Computed values

At the r2SCAN level, chalcopyrite ZnSiAs2 shows an energy of formation of -0.28 eV/atom. As measured, ZnSiAs2 (I-42d) has a formation enthalpy of -92.9 kJ/mol.